Computed values

r2SCAN+rVV10 gives the band of the rock of CH2 bonded to C and N (mixed with the rock of CH3 bonded to C; 3 modes per cell) at the reacting site after the step Si-H* + Hf(NEtMe)4 → Si-Hf(NEtMe)3* + HNEtMe on Si(111) with 100% of its topmost atoms present as Si–H (one H each) (1.2 nm² cell) (remark: the product may have lower forms) an intensity-weighted band center in the harmonic approximation of 791 1/cm and a vibrational wavenumber in the harmonic approximation with hydrogen exchanged for deuterium of 585 1/cm.

transition-state theory on ωB97M-V//r2SCAN+rVV10 gives (2,4-dimethylpentadienyl)(ethylcyclopentadienyl)ruthenium adsorbed on a full inhibitor layer of bis(dimethylamino)dimethylsilane (bound by SiMe2(NMe2)2 + H* → SiC4H12N* + C2H7N; 0.7 per nm²) on SiOCH, modeled as methylated amorphous SiO₂ with 2.8 Si-CH₃ and 1.4 OH per nm² (1.45 nm² cell, gas at 10 Pa) (remark: not checked against measurements; one patch of a glass that a learned potential made; the slab may have a lower form; with estimated vibrations) a log10 of the equilibrium fractional coverage by the intact molecule at 250 °C, ignoring reactions of -7.7.

DFT (r2SCAN) predicts that substitutional N on the O site in amorphous Ga-Zn-O (Ga:Zn = 5:1) (charge 0, with N bonded to Ga at 1.87 Å, Ga at 1.89 Å, Zn at 2.01 Å) (remark: a learned potential made the glass) has a Bader charge on that N atom of -1.16 e.

optB88-vdW//r2SCAN+rVV10 gives MoOF4 adsorbed on a full inhibitor layer of aniline (bound by aniline → C6H6N* + ½ H2; 2.6 per nm²) on bare Mo(110) (1.54 nm² cell) (remark: not checked against measurements; its electronic state is in doubt; the adsorbed precursor is ionized, so this holds only at about one per cell) a non-dissociative adsorption energy (negative if bound) of -1.68 eV.

DFT (r2SCAN) predicts that O on a lattice site in C (Fd3̄m) (charge +1, 1 unpaired electron) has an O–C interatomic distance (3 closest C neighbours) of 1.55 Å, an O–C bond-stretching stiffness for each of the 3 C atoms closest to O of 1.2 eV/Å², an O–C distance (4th nearest C atom) of 2.09 Å and a k_stretch(O–C) for the 4th nearest C of 5.7 eV/Å².

r2SCAN+rVV10 gives the etch step *Sr + *OH + HF(g) → *Sr-F + H2O(g) (HF turning OH into H2O, with its F going to Sr; once the site has reacted with 1 HF) on pristine SrO-terminated (001) facet of SrTiO₃ in its tetragonal phase (1.21 nm² cell) (remark: not checked against measurements; a higher saddle may lie on the way; a lower path may exist; the saddle covers only a later part of the step) an ETS − EIS of 0.18 eV, a TS energy relative to separated reactants of -1.12 eV and a maximum energy climb along the path through desorption, from any state to a later one of 1.06 eV.

DFT (r2SCAN) predicts that Hf replacing Al complexed with N replacing O in α-Al₂O₃ (R3̄c) (charge 0, C1 symmetry, atom: the defect's N, with 3 Al and 1 Hf as neighbours) (remark: the structure may be metastable in r2SCAN) has a largest eigenvalue of the on-site force-constant matrix (all other atoms held fixed) of 36.7 eV/Å², an on-site force constant along the intermediate principal axis (all other atoms fixed) of 27.1 eV/Å² and an on-site force constant along the softest direction (all other atoms fixed) of 15.8 eV/Å².

optB86b-vdW gives a 5-layer stack of WS2 in AbA CaC BcB CaC AcA stacking (sites lettered from the bottom, anions in capitals) (remark: not checked against measurements) a lattice constant set equal to that of the freestanding monolayer of 3.168 Å, an interlayer binding energy Eb per interface of 25.18 meV/Å², an electrostatic potential of the top vacuum region relative to the bottom one of 57.5 mV and a 2D polarization Pz (+z upward, normal to the layers) of 0.509 pC/m.

r2SCAN+rVV10 predicts that the etch step (*Si)SiF3 → *SiF + SiF2(g) (SiF2 leaving; once the site has reacted with 2 F2) on F-covered Si₀.₅Ge₀.₅(100) surface (2×1, 1 F on each dimer atom) (at the Si that starts bonded to F at 1.56, F at 1.58, F at 1.59 and Si at 2.34 Å, whose 1.59 Å bond breaks, whose 2.34 Å bond breaks, 1.22 nm² cell) (remark: this method missed its lab check on desorption; may include the relief of strain in an etched pit; one random arrangement of the alloy) has a ΔE for the reaction giving separated products of 2.49 eV.

RPBE on rescaled rev-vdW-DF2 geometries predicts that P in place of one Ta atom 3.3 Å below the Si-terminated TaSi2(10-12) surface (P relaxes off the site) (remark: the same calculation in rev-vdW-DF2 missed its lab check on pure metals; metastable, as a structure with a displaced host atom lies lower) has a substitution energy E_sub with PH₃ gas minus 3/2 H₂ as the P reservoir and solid Ta as the Ta reservoir of 3.46 eV.

rev-vdW-DF2 gives H transfer from adsorbed HCOOH to adsorbed acac, giving Hacac* + HCOO*, on Rh(111) (Hacac: acetylacetone (enol), acac: acetylacetonate) a breaking O-H bond distance at the TS of 1.19 Å, a TS O···H distance (bond formation) of 1.26 Å, an absolute value of the transition-state imaginary frequency, frozen slab of 561 1/cm, a q_Bader(ads) at the TS of -0.88 e and a zero-point energy contribution to the forward activation barrier of -0.07 eV.

r2SCAN+rVV10 gives Zr adatom on a free-standing 1H-MoS₂ monolayer with a nearest-neighbour S divacancy in the top layer (where it lands from above) (remark: this method missed its lab check) a Δz from the sheet mid-plane (positive upward) of 2.03 Å.

r2SCAN-D4//PBE0-D3(BJ) gives the gas-phase reaction Zr(NMe2)4 → Zr(NMe2)3 + NMe2 (remark: not checked against measurements) an enthalpy of bond dissociation at 298 K of 339.1 kJ/mol.

HSE06 on r2SCAN geometries predicts that a Ga atom (bonded to 4 O at 1.82 to 1.86 Å) in reduced-density amorphous InGaZnO₄ (ρ = 5.53 g cm⁻³) (defect-free, quenched sample 3) (remark: such values missed their lab check; a learned potential made the glass) has a ⁷¹Ga QCC (C_Q) of 22.9 MHz.

transition-state theory on ωB97M-V//r2SCAN+rVV10 predicts that the reaction N-H* + HfCp(NMe2)3 → N-Hf(C5H5)(NMe2)2* + HNMe2 (HfCp(NMe2)3 = (cyclopentadienyl)tris(dimethylamido)hafnium) at a full inhibitor layer of trichloro(propyl)silane (bound by Si(nPr)Cl3 + H* → SiC3H7Cl2* + HCl; 2.6 per nm²) on amorphous Si₃N₄ film surface with NH₂ and NH site densities of 4.3 and 4.3 nm⁻², respectively (1.16 nm² cell, gas at 10 Pa) (remark: not checked against measurements; from a constrained structure, not a true saddle; its edge-sharing tetrahedra may be unusually reactive; one patch of a glass that a learned potential made; the final products' energy is unknown; the slab has a lower form; with estimated vibrations) has a log10 of the net turnover frequency in s⁻¹ at 150 °C, neglecting competing reactions of -31.5, a log10 of the net turnover frequency in s⁻¹ at 250 °C, neglecting competing reactions of -26.3 and a log10 of the net turnover frequency in s⁻¹ at 350 °C, neglecting competing reactions of -22.7.

scalar-relativistic r2SCAN predicts that an isolated Si⁰–Bi⁰ atom pair (lowest electronic state found, the interaction energy over the bare nuclei's repulsion) (remark: not checked against measurements) has a screening function φ(0.25 Å) of 0.161, a screening function φ(0.3 Å) of 0.125, a screening function φ(0.35 Å) of 0.0985, a screening function φ(0.4 Å) of 0.0788, a screening function φ(0.45 Å) of 0.0634 and a screening function φ(0.5 Å) of 0.0515.

RPBE//rev-vdW-DF2 predicts that the surface step CH₂CHCHCH₂O* + O* → CH₂CHCHCHO* + OH* on the (0001) face of ruthenium (remark: not checked against measurements) has a ΔEr (each adsorbed species calculated separately) of 0.27 eV.

LDA on r2SCAN geometries predicts that glide on (101̄0) with slip vector 1/3[1̄21̄0] in CdS (P6₃mc) (between atomic planes 2.35 Å apart, under 2% tensile biaxial strain in the plane) (remark: not checked against measurements) has a γ_usf, relaxed parallel as well as perpendicular to the slip plane of 656 mJ/m².

HSE06+rVV10 on r2SCAN+rVV10 geometries gives Cr/1H-WS₂ free-standing monolayer with a four-S vacancy cluster made of two adjacent empty columns (one Cr atom) (remark: not checked against measurements; a lower path may be missing; assumes that the spin changes freely) a through-sheet diffusion barrier from where the atom lands of 3.24 eV.

r2SCAN + spin-orbit coupling predicts that Pt2Mo-type VNi2 (Immm) (remark: not checked against measurements) has a combined area of the spin-up and spin-down Fermi surfaces of 44.7 Å⁻², a mean Fermi velocity vF of 4.09 ×10⁵ m/s and a N(EF) of 0.824 states/(eV atom).

LAK on r2SCAN geometries predicts that an In atom (neighbours O at 2.09, 2.11, 2.18, 2.24 and 2.31 Å; nearest metal Zn at 3.09 Å; 5.22 Å from the defect) at an O vacancy (charge +1; the missing O was bonded to 2 Ga and 2 Zn; nearest metals Ga at 1.8 Å, Ga at 1.9 Å, Zn at 2.5 Å, Zn at 2.7 Å and Zn at 3.3 Å) in amorphous In-Ga-Zn oxide (In:Ga:Zn = 1:1:4) (remark: a learned potential made the glass; it may ionize in a larger cell; this form is never the stable one in HSE06) has a spin-up minus spin-down s-electron count in the atomic PAW sphere of 0.005 electrons, a p contribution to the atom's net spin in its projector augmented-wave (PAW) sphere of 0.002 electrons and a nd↑ − nd↓ in the atom's PAW sphere of 0.000 electrons.

harmonic transition-state theory on rev-vdW-DF2 gives CH₂(ads) → CH(ads) + H(ads) on Ir(111) at a C precoverage of 3.9 nm⁻² (1.03 nm² cell) (remark: this method missed its lab check on clean surfaces' barriers; the layer rearranges into a lower form than its reference; the search may have missed a lower arrangement of the layer) a log10 of the reverse rate constant in s⁻¹ at 300 °C, per site at unit coverages of 8.4.

DFT (r2SCAN) predicts that Al replacing Ti in TiB₂ (P6/mmm) (remark: not checked against measurements; may not be converged with the cell's size) has a solution energy of Al relative to bulk Al and bulk Ti of 3.44 eV.

RPBE//rev-vdW-DF2 predicts that *CH₃CCHCCH → *CH₃CCH + *CHC on the Si-terminated (111) facet of NiSi₂ (remark: not checked against measurements) has a ΔEr (each adsorbed species calculated separately) of 1.33 eV.

HSE06 + Boltzmann transport with a constant mean free path gives Au₃In₂ (P3̄m1) (r2SCAN structure) (remark: the same calculation in r2SCAN missed its lab check; the lattice has imaginary phonons at 295 K in one or more functionals) an ordinary RH (B ∥ a, B → 0, 295 K) of 0.860 ×10⁻¹⁰ m³/C, a RH (ordinary, B → 0, B ∥ c, T = 295 K, negative if electron-like) of 1.03 ×10⁻¹⁰ m³/C and an ordinary ⟨RH⟩ (295 K, B → 0, orientation average) of 0.916 ×10⁻¹⁰ m³/C.

RPBE//rev-vdW-DF2 gives C₆H₆* on Ru/Si-terminated RuSi(110) (CsCl-type) (0.97 nm² cell) (remark: not checked against measurements) an average binding energy per adsorbate at 1.0 per nm², with negative meaning bound of 0.68 eV and an average binding energy per adsorbate at 2.1 per nm², with negative meaning bound of 0.97 eV.

scalar-relativistic ωB97M-V predicts that an isolated pair of neutral Zn and Re atoms (lowest electronic state found, relative to the separate atoms) (remark: not checked against measurements) has an E_int at R = 0.35 Å of 7874.4 eV, an E_int at R = 0.4 Å of 5320.2 eV, an E_int at R = 0.45 Å of 3727.1 eV, an E_int at R = 0.5 Å of 2678.6 eV, an E_int at R = 0.6 Å of 1423.0 eV and an E_int at R = 0.7 Å of 772.9 eV.

PBEsol with a finer k-mesh on r2SCAN+rVV10 geometries predicts that the Pt(111)/wz-Al₀.₆₇Sc₀.₃₃N(0001)/Pt(111) heterostructure under short-circuit conditions (8 cation planes thick, ordered alloy with zigzag chains of the rarer cation, fcc Pt strained to fit the film, abrupt single-domain model, with 1/3 N removed and 1/3 O added for each outermost cation at its top interface, polarized away from the top interface) (remark: the same calculation in HSE06 missed its lab check) has a Φn (P pointing away from the interface) of 1.69 eV, an electron SBH at the interface on the head side of the polarization vector of 1.87 eV, a hole Schottky barrier height with polarization pointing away from the interface of 1.17 eV and a hole barrier height for polarization directed toward the interface of 1.00 eV.

transition-state theory on optB88-vdW//r2SCAN+rVV10 gives the reaction [C5H14NSi]* + CoCp2 → C5H5* + [C5H14NSi]Co(C5H5)* (CoCp2 = bis(cyclopentadienyl)cobalt) at a full inhibitor layer of (dimethylamino)trimethylsilane (bound by SiMe3(NMe2) → SiC5H14N* + ½ H2; 2.0 per nm²) on bare Co(0001) (1.47 nm² cell, gas at 10 Pa) (remark: not checked against measurements; from a constrained structure, not a true saddle; its electronic state is in doubt; with estimated vibrations) a log10 of the surface reaction rate constant relative to the adsorbed state, k in s⁻¹, T = 250 °C of -13.9.

r2SCAN+rVV10 gives the etch step *Zr + *OH + HCl(g) → *Zr-Cl + H2O(g) (HCl turning OH into H2O) on hydroxylated m-ZrO₂ (1̄11) surface, bridging OH density 4.5 nm⁻² (1.33 nm² cell) a ΔE_ZPE for the reaction, from isolated reactants to isolated products of 0.04 eV.

hybrid DFT (HSE06) predicts that substitutional N on the O site in amorphous In-Ga-O (In:Ga = 2:1) (mean over 4 sites with 1 In + 2 Ga around the replaced O) (remark: a learned potential made the glass; not checked against measurements, and a related check on crystals missed) has a transition level ε(+/-) measured from the VBM of 2.09 eV.

DFT (r2SCAN) predicts that B replacing O in c-In₂O₃ has a QTAIM charge of the B atom with the defect in the +5 charge state of 2.41 e, a QTAIM charge of the B atom with the defect in the +4 charge state of 2.41 e and a QTAIM charge of the B atom with the defect in the +3 charge state of 2.41 e.